Simulation summary

NaCuCdS2 (P3m1) (at 1.5 GPa) was studied in HSE06, where its change in volume equals -3.048 %.
Within r²SCAN, Hf₅TaVC₃ (P3m1, trigonal) (under 1.5 GPa) is found to have a change in volume of -1.074 %.